{"formula": "intermetallic Hf₃Ru₂Ni(110) surface", "sg": "P4/mmm, tetragonal", "case": "4.5 Å film", "xc": "r²SCAN", "specific surface energy [J/m²]": 2.0}
{"formula": "VAl12", "sg": "Im-3", "case": "(001) surface, 11.3 Å film", "xc": "HSE", "remark": "doubtful: it includes the strain energy of another functional's geometry", "specific surface energy [J/m²]": 1.2}
{"formula": "moganite (silica)", "case": "Yb on the Si site (site 2 of 2), 1 in 12", "experiment": "undoped SiO2 (amorphous, fused silica): band gap = 9.0 eV (298 K)", "xc": "GGA-PBEsol", "calculated largest energy gap near the Fermi level [eV]": 4.798, "calculated HOMO-LUMO energy gap ΔEHL [eV]": 0.015}
{"formula": "Ti5Si3", "sg": "P63/mcm", "case": "Re substituting for Si, 1 in 12", "xc": "HSE", "DOS within ~0.4 eV of EF [states/eV per atom]": 0.480}
{"formula": "intermetallic TiPd", "case": "slab cut parallel to the (010) plane, about 11 Å thick (on the ordered crystal's own axes), with Pt for the outermost Pd", "xc": "r²SCAN", "work function φ [eV]": 4.1}
{"formula": "TiS2", "sg": "P63mc", "case": "sheet, 3 layers", "xc": "rVV10", "remark": "doubtful: the smearing may have much effect on the result", "electron affinity [eV]": 5.9}
{"formula": "Zr10Ga3Sb3", "sg": "P-62m", "xc": "mBEEF", "DOS within ~0.4 eV of EF [states/eV per atom]": 0.567}
{"formula": "Ag8Sn3", "sg": "C2/m", "case": "Al substituting for Sn (next to 11 Ag and 1 Sn), 1 in 9", "xc": "r²SCAN", "energy of substitution [eV]": -0.2}